First-principles data

With DFT-PBEsol, we obtain for PdFeB2 in I-4m2, No. 119 (using the FeCoB2 cell parameters) a magnetic moment of 0.15 μB/atom. Calculations on Mg7SeTe6 in R-3m, No. 166 with DFT-PBE yield a mean atomic volume of 25.8 Å³ per atom. Calculations on a two-dimensional structure of SnHfSiGeTe8 with DFT (r2SCAN) (remark: doubtful: it includes the strain energy of another functional's geometry) yield a ΔEf of -0.26 eV/atom. Calculations on Ga4TeSe3 in P3m1 with r²SCAN+D3(BJ) (remark: doubtful: it includes the strain energy of another functional's geometry) yield a ΔEf of -0.59 eV/atom.